Relaxed structures from a DFT study of atomic H adsorbed on Ru/Si-terminated CsCl-type RuSi(110) precovered with 6.2 CO per nm²

They can include metastable forms and reference structures, such as a clean host or a free molecule. Learned potentials proposed many of the starting structures, and made any amorphous part.

A slab (C6HO6Ru32Si32), relaxed in rev-vdW-DF2 with the first 32 atoms held:
77
Lattice="10.1525 0 0 -3.3842 9.5719 0 0 0 22.5" pbc="T T F"
Ru 0.846 1.196 6
Si 3.384 1.196 6
Ru 5.922 1.196 6
Si 8.46 1.196 6
Si 0 3.59 6
Ru 2.538 3.59 6
Si 5.076 3.59 6
Ru 7.614 3.59 6
Ru -0.846 5.982 6
Si 1.692 5.982 6
Ru 4.23 5.982 6
Si 6.768 5.982 6
Si -1.692 8.375 6
Ru 0.846 8.375 6
Si 3.384 8.375 6
Ru 5.922 8.375 6
Si 0 0 8.072
Ru 2.538 0 8.072
Si 5.076 0 8.072
Ru 7.614 0 8.072
Ru -0.846 2.393 8.072
Si 1.692 2.393 8.072
Ru 4.23 2.393 8.072
Si 6.768 2.393 8.072
Si -1.692 4.786 8.072
Ru 0.846 4.786 8.072
Si 3.384 4.786 8.072
Ru 5.922 4.786 8.072
Ru -2.538 7.179 8.072
Si 0 7.179 8.072
Ru 2.538 7.179 8.072
Si 5.076 7.179 8.072
Ru 5.886 1.222 10.143
Ru -0.767 5.926 10.137
Si 6.782 6.008 10.142
Si -1.711 8.354 10.142
Ru 5.896 8.394 10.088
Ru 0.837 1.198 10.171
Si 3.379 1.189 10.159
Si 8.457 1.2 10.165
Si 0.006 3.58 10.159
Ru 2.555 3.577 10.178
Si 5.081 3.597 10.159
Ru 7.606 3.602 10.171
Si 1.703 5.979 10.159
Ru 4.226 5.99 10.171
Ru 0.831 8.379 10.171
Si 3.379 8.377 10.165
Ru -2.506 7.157 12.066
Si 5.091 0.019 12.213
Si 1.681 2.372 12.206
Si 6.755 2.373 12.213
Si -1.678 4.813 12.226
Si 3.4 4.803 12.206
Si -0.021 7.156 12.226
Si 5.123 7.235 12.227
Si 6.731 9.51 12.227
Ru 4.236 9.567 12.161
Ru 2.485 0.004 12.329
Ru 4.263 2.37 12.329
Ru 9.264 2.416 12.318
Ru 0.903 4.745 12.337
Ru 5.901 4.835 12.329
Ru 2.501 7.211 12.318
H 7.375 0.168 13.777
C 9.237 2.247 14.214
C 4.151 2.449 14.222
C 0.861 4.774 14.239
C 6.089 4.931 14.214
C 2.652 7.292 14.214
C -0.927 9.368 14.214
O 9.2 2.127 15.361
O 4.09 2.493 15.373
O 0.846 4.785 15.392
O 6.21 5.01 15.359
O 2.753 7.367 15.361
O -0.961 9.227 15.359

A slab (C6HO6Ru32Si32), relaxed in rev-vdW-DF2 with the first 32 atoms held:
77
Lattice="10.1525 0 0 -3.3842 9.5719 0 0 0 22.5" pbc="T T F"
Ru 0.846 1.196 6
Si 3.384 1.196 6
Ru 5.922 1.196 6
Si 8.46 1.196 6
Si 0 3.59 6
Ru 2.538 3.59 6
Si 5.076 3.59 6
Ru 7.614 3.59 6
Ru -0.846 5.982 6
Si 1.692 5.982 6
Ru 4.23 5.982 6
Si 6.768 5.982 6
Si -1.692 8.375 6
Ru 0.846 8.375 6
Si 3.384 8.375 6
Ru 5.922 8.375 6
Si 0 0 8.072
Ru 2.538 0 8.072
Si 5.076 0 8.072
Ru 7.614 0 8.072
Ru -0.846 2.393 8.072
Si 1.692 2.393 8.072
Ru 4.23 2.393 8.072
Si 6.768 2.393 8.072
Si -1.692 4.786 8.072
Ru 0.846 4.786 8.072
Si 3.384 4.786 8.072
Ru 5.922 4.786 8.072
Ru -2.538 7.179 8.072
Si 0 7.179 8.072
Ru 2.538 7.179 8.072
Si 5.076 7.179 8.072
Ru 6.002 1.14 10.138
Si 3.397 1.222 10.142
Ru 2.513 3.608 10.088
Si 5.056 3.568 10.142
Ru -0.881 6.007 10.143
Ru 0.84 1.204 10.172
Si 8.472 1.193 10.159
Si -0.005 3.591 10.165
Ru 7.598 3.594 10.169
Si 1.689 5.987 10.165
Ru 4.221 5.985 10.172
Si 6.763 5.975 10.159
Si -1.687 8.383 10.159
Ru 0.837 8.389 10.169
Si 3.392 8.366 10.159
Ru 5.941 8.362 10.178
Ru 4.264 2.369 12.066
Si 0.015 0.013 12.211
Si 5.089 0.027 12.226
Si 1.739 2.45 12.226
Si 6.747 2.373 12.226
Si 3.346 4.723 12.226
Si -1.679 4.802 12.21
Ru 0.853 4.782 12.16
Si -0.011 7.161 12.21
Si 5.069 7.161 12.211
Ru 2.514 0.05 12.329
Ru 9.267 2.428 12.318
Ru 5.866 4.792 12.329
Ru -2.502 7.153 12.331
Ru 2.493 7.206 12.318
Ru 4.291 9.529 12.337
H 0.602 4.96 13.775
C 7.605 0.007 14.238
C 2.702 0.15 14.213
C -0.729 2.51 14.214
C 5.834 4.582 14.213
C 2.467 7.031 14.214
C 7.585 7.2 14.227
O 7.569 0.033 15.391
O 2.824 0.232 15.358
O -0.625 2.587 15.36
O 5.796 4.441 15.359
O 2.429 6.907 15.36
O 7.56 7.217 15.38

A slab (C6HO6Ru32Si32), relaxed in rev-vdW-DF2 with the first 32 atoms held:
77
Lattice="10.1525 0 0 -3.3842 9.5719 0 0 0 22.5" pbc="T T F"
Ru 0.846 1.196 6
Si 3.384 1.196 6
Ru 5.922 1.196 6
Si 8.46 1.196 6
Si 0 3.59 6
Ru 2.538 3.59 6
Si 5.076 3.59 6
Ru 7.614 3.59 6
Ru -0.846 5.982 6
Si 1.692 5.982 6
Ru 4.23 5.982 6
Si 6.768 5.982 6
Si -1.692 8.375 6
Ru 0.846 8.375 6
Si 3.384 8.375 6
Ru 5.922 8.375 6
Si 0 0 8.072
Ru 2.538 0 8.072
Si 5.076 0 8.072
Ru 7.614 0 8.072
Ru -0.846 2.393 8.072
Si 1.692 2.393 8.072
Ru 4.23 2.393 8.072
Si 6.768 2.393 8.072
Si -1.692 4.786 8.072
Ru 0.846 4.786 8.072
Si 3.384 4.786 8.072
Ru 5.922 4.786 8.072
Ru -2.538 7.179 8.072
Si 0 7.179 8.072
Ru 2.538 7.179 8.072
Si 5.076 7.179 8.072
Ru 0.809 1.223 10.146
Si 5.095 3.611 10.143
Ru 7.66 3.557 10.123
Ru 4.157 6.034 10.138
Si 6.755 5.958 10.143
Ru 0.85 8.373 10.136
Si 3.389 1.204 10.168
Ru 5.931 1.194 10.176
Si 8.462 1.189 10.159
Si 0.008 3.591 10.159
Ru 2.563 3.579 10.163
Ru -0.841 5.975 10.177
Si 1.683 5.986 10.161
Si -1.697 8.368 10.168
Si 3.378 8.383 10.16
Ru 5.941 8.356 10.163
Ru 5.883 4.814 12.073
Ru 2.497 0.029 12.171
Si 1.719 2.378 12.21
Si 6.775 2.454 12.218
Si 3.414 4.766 12.226
Si 8.405 4.76 12.218
Si 0.001 7.248 12.22
Si 5.105 7.157 12.226
Si 1.627 9.548 12.22
Si -3.361 9.552 12.21
Ru 4.302 2.366 12.34
Ru 9.26 2.426 12.313
Ru 0.913 4.74 12.303
Ru -2.489 7.12 12.34
Ru 2.47 7.227 12.315
Ru 4.295 9.524 12.303
H 2.524 0.01 13.81
C 7.42 0.142 14.18
C -0.641 2.249 14.197
C 4.213 2.462 14.23
C 0.643 4.924 14.179
C 2.699 7.064 14.199
C 7.541 7.175 14.23
O 7.248 0.272 15.314
O -0.474 2.132 15.332
O 0.461 5.046 15.312
O 2.845 6.961 15.339
O 4.164 2.512 15.382
O 7.476 7.207 15.382

A slab (C6HO6Ru32Si32), relaxed in rev-vdW-DF2 with the first 32 atoms held:
77
Lattice="10.1525 0 0 -3.3842 9.5719 0 0 0 22.5" pbc="T T F"
Ru 0.846 1.196 6
Si 3.384 1.196 6
Ru 5.922 1.196 6
Si 8.46 1.196 6
Si 0 3.59 6
Ru 2.538 3.59 6
Si 5.076 3.59 6
Ru 7.614 3.59 6
Ru -0.846 5.982 6
Si 1.692 5.982 6
Ru 4.23 5.982 6
Si 6.768 5.982 6
Si -1.692 8.375 6
Ru 0.846 8.375 6
Si 3.384 8.375 6
Ru 5.922 8.375 6
Si 0 0 8.072
Ru 2.538 0 8.072
Si 5.076 0 8.072
Ru 7.614 0 8.072
Ru -0.846 2.393 8.072
Si 1.692 2.393 8.072
Ru 4.23 2.393 8.072
Si 6.768 2.393 8.072
Si -1.692 4.786 8.072
Ru 0.846 4.786 8.072
Si 3.384 4.786 8.072
Ru 5.922 4.786 8.072
Ru -2.538 7.179 8.072
Si 0 7.179 8.072
Ru 2.538 7.179 8.072
Si 5.076 7.179 8.072
Ru 5.904 1.204 10.131
Si 1.711 6.004 10.144
Ru 4.273 5.951 10.12
Si 3.37 8.35 10.14
Ru 5.968 8.342 10.145
Ru 0.765 8.428 10.138
Ru 0.816 1.218 10.167
Si 3.377 1.2 10.161
Si 8.455 1.195 10.166
Si 0.002 3.595 10.16
Ru 2.545 3.587 10.179
Si 5.079 3.585 10.159
Ru 7.61 3.593 10.178
Ru -0.819 5.968 10.166
Si 6.77 5.979 10.161
Si -1.699 8.381 10.158
Ru 2.488 7.212 12.071
Si 10.12 0.001 12.21
Si 6.758 2.314 12.205
Si 1.65 2.388 12.204
Si -1.656 4.793 12.199
Si 3.395 4.863 12.209
Si 0.027 7.183 12.214
Si 5.028 7.182 12.247
Ru 4.259 9.521 12.152
Si 5.14 0.003 12.255
Ru 2.453 0.053 12.319
Ru 4.293 2.34 12.302
Ru 9.243 2.433 12.34
Ru 0.924 4.762 12.343
Ru 5.862 4.824 12.31
Ru -2.472 7.126 12.308
H 7.35 0.043 13.764
C 9.281 2.282 14.234
C 4.002 2.568 14.168
C 6.167 4.596 14.182
C 0.879 4.969 14.226
C 7.45 7.275 14.192
C -0.697 9.476 14.206
O 3.813 2.719 15.296
O 6.368 4.442 15.307
O 7.297 7.369 15.331
O -0.547 9.38 15.346
O 9.299 2.18 15.383
O 0.862 5.099 15.373

A slab (C6HO6Ru32Si32), relaxed in rev-vdW-DF2 with the first 32 atoms held:
77
Lattice="10.1525 0 0 -3.3842 9.5719 0 0 0 22.5" pbc="T T F"
Ru 0.846 1.196 6
Si 3.384 1.196 6
Ru 5.922 1.196 6
Si 8.46 1.196 6
Si 0 3.59 6
Ru 2.538 3.59 6
Si 5.076 3.59 6
Ru 7.614 3.59 6
Ru -0.846 5.982 6
Si 1.692 5.982 6
Ru 4.23 5.982 6
Si 6.768 5.982 6
Si -1.692 8.375 6
Ru 0.846 8.375 6
Si 3.384 8.375 6
Ru 5.922 8.375 6
Si 0 0 8.072
Ru 2.538 0 8.072
Si 5.076 0 8.072
Ru 7.614 0 8.072
Ru -0.846 2.393 8.072
Si 1.692 2.393 8.072
Ru 4.23 2.393 8.072
Si 6.768 2.393 8.072
Si -1.692 4.786 8.072
Ru 0.846 4.786 8.072
Si 3.384 4.786 8.072
Ru 5.922 4.786 8.072
Ru -2.538 7.179 8.072
Si 0 7.179 8.072
Ru 2.538 7.179 8.072
Si 5.076 7.179 8.072
Si 0.018 3.612 10.144
Ru 2.581 3.558 10.12
Ru -0.927 6.035 10.138
Si 1.677 5.956 10.14
Ru 4.275 5.95 10.145
Ru 0.827 8.383 10.131
Ru 0.853 1.194 10.179
Si 3.388 1.193 10.159
Ru 5.918 1.2 10.178
Si 8.463 1.202 10.16
Si 5.078 3.586 10.16
Ru 7.642 3.576 10.167
Si 6.761 5.988 10.157
Si -1.7 8.38 10.161
Si 3.379 8.374 10.166
Ru 5.892 8.398 10.167
Ru 0.796 4.818 12.071
Si 6.805 2.401 12.198
Si 1.703 2.47 12.209
Si -1.665 4.793 12.216
Si 3.336 4.79 12.247
Ru 2.565 7.128 12.153
Si 5.043 7.18 12.208
Si 1.682 9.494 12.204
Si 6.727 9.569 12.202
Ru 7.553 0.039 12.34
Ru -0.77 2.37 12.343
Ru 4.172 2.432 12.309
Ru 5.989 4.735 12.308
Si 0.06 7.181 12.256
Ru 7.53 7.233 12.32
Ru -0.784 9.521 12.302
H 2.285 7.215 13.767
C 2.317 0.181 14.169
C 4.476 2.209 14.182
C -0.807 2.571 14.226
C 5.763 4.881 14.192
C -2.421 7.109 14.212
C 4.198 9.464 14.234
O 2.134 0.335 15.298
O 4.679 2.06 15.308
O 5.612 4.974 15.332
O -0.819 2.695 15.374
O -2.297 7.034 15.356
O 4.21 9.364 15.383

A slab (C6O6Ru32Si32), relaxed in rev-vdW-DF2 with the first 32 atoms held:
76
Lattice="10.1525 0 0 -3.3842 9.5719 0 0 0 22.5" pbc="T T F"
Ru 0.846 1.196 6
Si 3.384 1.196 6
Ru 5.922 1.196 6
Si 8.46 1.196 6
Si 0 3.59 6
Ru 2.538 3.59 6
Si 5.076 3.59 6
Ru 7.614 3.59 6
Ru -0.846 5.982 6
Si 1.692 5.982 6
Ru 4.23 5.982 6
Si 6.768 5.982 6
Si -1.692 8.375 6
Ru 0.846 8.375 6
Si 3.384 8.375 6
Ru 5.922 8.375 6
Si 0 0 8.072
Ru 2.538 0 8.072
Si 5.076 0 8.072
Ru 7.614 0 8.072
Ru -0.846 2.393 8.072
Si 1.692 2.393 8.072
Ru 4.23 2.393 8.072
Si 6.768 2.393 8.072
Si -1.692 4.786 8.072
Ru 0.846 4.786 8.072
Si 3.384 4.786 8.072
Ru 5.922 4.786 8.072
Ru -2.538 7.179 8.072
Si 0 7.179 8.072
Ru 2.538 7.179 8.072
Si 5.076 7.179 8.072
Ru 5.852 1.246 10.142
Si 8.44 1.178 10.146
Ru -0.785 5.939 10.139
Si 6.79 6.002 10.146
Si -1.703 8.349 10.146
Si 3.395 8.401 10.146
Ru 5.919 8.378 10.076
Ru 0.846 1.189 10.171
Si 3.374 1.196 10.161
Si 0 3.581 10.16
Ru 2.533 3.593 10.178
Si 5.074 3.6 10.161
Ru 7.617 3.587 10.175
Si 1.7 5.985 10.16
Ru 4.237 5.985 10.171
Ru 0.849 8.374 10.175
Ru 7.595 0.014 12.083
Ru 7.611 7.182 12.084
Si 5.089 0.019 12.226
Si 1.681 2.377 12.204
Si 6.755 2.374 12.226
Si -1.68 4.807 12.227
Si 3.395 4.802 12.204
Si -0.015 7.16 12.227
Si 5.107 7.228 12.211
Si 6.732 9.527 12.211
Ru 4.196 2.417 12.342
Ru 9.308 2.361 12.326
Ru 0.843 4.788 12.339
Ru 5.956 4.796 12.327
Ru 2.568 7.188 12.326
Ru -0.844 9.537 12.327
C 9.155 2.242 14.211
C 4.225 2.397 14.243
C 0.945 4.716 14.238
C 5.995 5.002 14.21
C 2.629 7.372 14.211
C -1.025 9.432 14.21
O 9.044 2.157 15.357
O 4.241 2.386 15.397
O 1.018 4.664 15.388
O 6.032 5.143 15.356
O 2.673 7.505 15.357
O -1.146 9.35 15.356
